crystal & case & functional & remark & result \\
\hline
C₁/h-BN monolayer (single adatom) & - & rev-vdW-DF2 & the same calculation in r2SCAN+rVV10 missed its lab check on barriers; the adatom is metastable, as it's lower once it enters or rearranges the surface; assumes that the spin changes freely along the path & minimum activation energy for surface diffusion by hopping 0.417 eV \\
SnF$_4$ surface with (001) orientation & reaction Sn* + 4 F* + 2 N2H4(g) → Sn vacancy + SnF4(N2H4)2(g) at a top Sn atom (originally bonded to 6 F), surface unit cell of 1.65 nm² & r2SCAN+rVV10 & not checked against measurements & ΔE$_{overall}$ per atom removed 1.70 eV \\
HfO$_2$(001) (monoclinic, hydroxylated, bridging OH at 7.6 nm⁻²) & S atom (bonded to 2 H, and to Hf of the surface; donating 2 H bonds to O) of intact adsorbed H2S, adsorbed at an areal density of 0.95/nm² & PBEsol ΔSCF on r2SCAN+rVV10 geometries & not checked against measurements & S 2p3/2 chemical shift referenced to the sulfur atom bonded to 2 H in the free H$_2$S molecule -1.48 eV \\
the aqueous cleavage of the Si-N bond of Si(OH)3-NHSi(OH)3 (a cluster model of silicon nitride) by HF2⁻ with NH4⁺ & 3 further explicit waters, etchant at 1 mol/L, its parts already together, associative path & ωB97M-V/SMD//B3LYP-D4 & this method missed its lab check; ωB97M-V's Si-N barriers are far below those from measured etch rates & gas-phase electronic term ΔE‡_gas of the Gibbs energy of activation at 25 °C -75.5 kJ mol⁻¹; implicit solvation contribution to the free energy barrier at 25 °C 41.6 kJ mol⁻¹; vibrational zero-point term in the activation Gibbs energy at T = 25 °C 19.2 kJ mol⁻¹; thermal enthalpy term in the activation free energy at 25 °C -6.9 kJ mol⁻¹; −TΔS‡ at 25 °C 70.3 kJ mol⁻¹ \\